According to PBEsol against the same structure, PtGa in P213 (compare: structure) has a PBEsol total energy minus that of the lower structure in the attempt's report of -26 meV atom⁻¹.
According to PBEsol against the same structure, rock-salt SnAs (compare: structure) has a PBEsol total energy minus that of the lower structure in the attempt's report of -53 meV atom⁻¹.